gaseous InH3(NCMe) (name: (acetonitrile)trihydridoindium) was studied in binary-encounter-Bethe (BEB) theory on G0W0 levels//ωB97X-D3(BJ) (remark: not checked against measurements), where its 10 eV total electron ionisation (EI) cross-section equals 0.161 Å², its 12 eV total electron ionisation (EI) cross-section equals 0.955 Å², its 15 eV total electron ionisation (EI) cross-section equals 2.31 Å², its 20 eV total electron ionisation (EI) cross-section equals 4.79 Å², its 30 eV total electron ionisation (EI) cross-section equals 8.46 Å² and its 50 eV total electron ionisation (EI) cross-section equals 11.6 Å².
gaseous NbF4(NEtMe) (name: (ethylmethylamido)tetrafluoroniobium) was studied in binary-encounter-Bethe (BEB) theory on Hartree-Fock orbitals with an ωB97M-V threshold (remark: not checked against measurements), where its 10 eV total electron ionisation (EI) cross-section equals 0.00561 Å², its 12 eV total electron ionisation (EI) cross-section equals 0.226 Å², its 15 eV total electron ionisation (EI) cross-section equals 0.629 Å², its 20 eV total electron ionisation (EI) cross-section equals 2.79 Å², its 30 eV total electron ionisation (EI) cross-section equals 7.95 Å² and its 50 eV total electron ionisation (EI) cross-section equals 13.2 Å².
Within binary-encounter-Bethe (BEB) theory on G0W0 levels//ωB97X-D3(BJ), gaseous TiCl3(SMe) (name: trichloro(methanethiolato)titanium) (remark: not checked against measurements) is found to have a 10 eV total electron ionisation (EI) cross-section of 0.00531 Å², a 12 eV total electron ionisation (EI) cross-section of 0.449 Å², a 15 eV total electron ionisation (EI) cross-section of 3.10 Å², a 20 eV total electron ionisation (EI) cross-section of 8.10 Å², a 30 eV total electron ionisation (EI) cross-section of 14.7 Å² and a 50 eV total electron ionisation (EI) cross-section of 19.6 Å².
gaseous PBr (name: phosphorus monobromide) was studied in binary-encounter-Bethe (BEB) theory on G0W0 levels//ωB97X-D3(BJ) (remark: not checked against measurements), where its 10 eV total electron ionisation (EI) cross-section equals 0.156 Å², its 12 eV total electron ionisation (EI) cross-section equals 0.638 Å², its 15 eV total electron ionisation (EI) cross-section equals 2.10 Å², its 20 eV total electron ionisation (EI) cross-section equals 4.19 Å², its 30 eV total electron ionisation (EI) cross-section equals 6.67 Å² and its 50 eV total electron ionisation (EI) cross-section equals 8.13 Å².
gaseous BeS (name: beryllium monosulfide) was studied in binary-encounter-Bethe (BEB) theory on G0W0 levels//ωB97X-D3(BJ) (remark: not checked against measurements), where its 10 eV total electron ionisation (EI) cross-section equals 0.390 Å², its 12 eV total electron ionisation (EI) cross-section equals 1.46 Å², its 15 eV total electron ionisation (EI) cross-section equals 3.03 Å², its 20 eV total electron ionisation (EI) cross-section equals 4.80 Å², its 30 eV total electron ionisation (EI) cross-section equals 6.72 Å² and its 50 eV total electron ionisation (EI) cross-section equals 7.52 Å².
Within binary-encounter-Bethe (BEB) theory on G0W0 levels//ωB97X-D3(BJ), gaseous TeH(OEt) (name: ethoxohydridotellurium) (remark: not checked against measurements) is found to have a 10 eV total electron ionisation (EI) cross-section of 0.466 Å², a 12 eV total electron ionisation (EI) cross-section of 1.21 Å², a 15 eV total electron ionisation (EI) cross-section of 2.80 Å², a 20 eV total electron ionisation (EI) cross-section of 5.74 Å², a 30 eV total electron ionisation (EI) cross-section of 9.82 Å² and a 50 eV total electron ionisation (EI) cross-section of 12.8 Å².
Within binary-encounter-Bethe (BEB) theory on G0W0 levels//ωB97X-D3(BJ), gaseous SnH3(tBu) (name: (tert-butyl)trihydridotin) (remark: not checked against measurements) is found to have a 10 eV total electron ionisation (EI) cross-section of 0.0840 Å², a 12 eV total electron ionisation (EI) cross-section of 0.573 Å², a 15 eV total electron ionisation (EI) cross-section of 2.63 Å², a 20 eV total electron ionisation (EI) cross-section of 6.89 Å², a 30 eV total electron ionisation (EI) cross-section of 12.6 Å² and a 50 eV total electron ionisation (EI) cross-section of 16.7 Å².
gaseous SnCl(NH2) (name: amidochlorotin) was studied in binary-encounter-Bethe (BEB) theory on G0W0 levels//ωB97X-D3(BJ) (remark: not checked against measurements), where its 10 eV total electron ionisation (EI) cross-section equals 0.0440 Å², its 12 eV total electron ionisation (EI) cross-section equals 0.824 Å², its 15 eV total electron ionisation (EI) cross-section equals 2.58 Å², its 20 eV total electron ionisation (EI) cross-section equals 5.20 Å², its 30 eV total electron ionisation (EI) cross-section equals 8.44 Å² and its 50 eV total electron ionisation (EI) cross-section equals 10.6 Å².